DFT results

- ZrSe2 (space group P42/nmc): LDA ΔE relative to P21/c 183.2 meV/atom
- PbSi4C5 (space group I-4): PBE (remark: doubtful: it includes the strain energy of another functional's geometry) formation enthalpy 0.14 eV/atom
- ordered SnS1.25Se0.75 (space group P3m1): PET-OMat-S+D3(BJ) (machine-learned potential) G_Hill 21.20 GPa, aggregate Young's modulus Y (VRH) 52.98 GPa, elastic stiffness constant C11 112.7 GPa, elastic stiffness constant C12 31.40 GPa, elastic stiffness constant C13 13.72 GPa, elastic stiffness constant C33 33.64 GPa
- ThGa (space group Pnma), +0.75% uniaxial strain along [001]: PBEsol electronic density of states near the Fermi level (within about 0.4 eV) 0.881 states/eV per atom, E_strain 0.542 meV/atom, tension-positive uniaxial stress 0.912 GPa